Formula & Symmetry & Case & Method & E_strained − E_unstrained [meV atom⁻¹] & Direction-averaged in-plane stress σip (positive for tension) [GPa] \\
\hline
CuLuO₂ & No. 194 & -1% (101̄0) biaxial strain & optB88-vdW & 2.413 & -2.688 \\